First-principles data

Within r²SCAN, ordered CuInSe0.5S0.5Te [C2] (remark: doubtful: the gap is so narrow that the bands may be inverted) is found to have a mh* (harmonic average over directions) of 0.380 m0. Within EV93, YTaO4 [P4/nbm] (remark: doubtful) is found to have a mh* (harmonic average over directions) of 6.507 m0. Within optB86b-vdW, Rb2PtO2 [Immm] is found to have a mh* (harmonic average over directions) of 1.515 m0. La4S2TeSeH4 [C2/m] was studied in HSE12, where its mh* (harmonic average over directions) equals 0.635 m0, its G_Hill equals 53.33 GPa, its E_Hill equals 129.8 GPa, its maximum phonon frequency at Γ (simulation cell) equals 1096 cm^-1, its ΔE_mix vs. P-3m1 La2SSeH2 and P-3m1 La2STeH2 equals 11.36 meV/atom and its Poisson's ratio (Voigt–Reuss–Hill average) equals 0.217. Within r²SCAN, KBaBO3 [C2/m] (remark: doubtful) is found to have a mh* (harmonic average over directions) of 3.757 m0. LaAlIn2O6 [R-3] was studied in TM (remark: doubtful), where its mh* (harmonic average over directions) equals 1.924 m0. Sc2H2IBr3 [P3m1] was studied in r2SCAN+D3(BJ), where its mh* (harmonic average over directions) equals 1.209 m0. CsRhTe2 [R-3m] was studied in BEEF-vdW, where its mh* (harmonic average over directions) equals 0.365 m0. Within PBEsol, K2ScH5 [P4/mmm] is found to have a mh* (harmonic average over directions) of 2.595 m0, a G_Hill of 9.02 GPa, an E_Hill of 22.59 GPa, a C11 of 29.35 GPa and a C12 of 2.29 GPa. Within r²SCAN, MgHg2Zn2S5 [R3m] is found to have a mh* (harmonic average over directions) of 0.396 m0. Within LDA+SOC, ordered KMg0.5Zn0.5As [P-4m2] (remark: doubtful) is found to have a mh* (harmonic average over directions) of 0.462 m0. KAgZn3S4 [Cm] was studied in r2SCAN+rVV10 (remark: doubtful), where its mh* (harmonic average over directions) equals 1.139 m0. Within PBEsol, NaLiLaScTe4 [P2/m] is found to have a mh* (harmonic average over directions) of 0.368 m0, a G_Hill of 19.55 GPa, an E_Hill of 49.15 GPa, a maximum phonon frequency at Γ (simulation cell) of 232.8 cm^-1, a ΔE_mix vs. P2/m Li2LaScTe4 and P2/m Na2LaScTe4 of -9.193 meV/atom and a Poisson's ratio (Voigt–Reuss–Hill average) of 0.257. AsSe2S3F [P1] was studied in r2SCAN+D3(BJ), where its mh* (harmonic average over directions) equals 0.631 m0, its G_Hill equals 6.16 GPa, its E_Hill equals 16.05 GPa, its maximum phonon frequency at Γ (simulation cell) equals 545.7 cm^-1 and its Poisson's ratio (Voigt–Reuss–Hill average) equals 0.303. ordered LiMg0.5Zn0.5N [R3m] was studied in rMS-RPBEl, where its mh* (harmonic average over directions) equals 0.415 m0. Cs2AlH5 [P4/mmm] was studied in PBEsol (remark: doubtful), where its mh* (harmonic average over directions) equals 0.867 m0.